First-principles data

compound  space group  system  method  result
nickel monoarsenide (NiAs)  P6₃/mmc, #194  same cell size and shape as MnAs  rVV10  magnetization M 0.0 Bohr magnetons per atom
LaYTe6  Amm2  -  PBE+D3(BJ)  longest center-to-vertex distance in the La coordination polyhedron 3.373 Å
antimony sulphoiodide (SbSI)  P2₁/m, #11  -  PBE+D3(BJ)  min. NN distance for Sb 2.524 Å
MoPtNiAl₃  Amm2, #38  +1.2% uniaxial strain parallel to [100]  DFT-PBEsol  volume 14 Å³/atom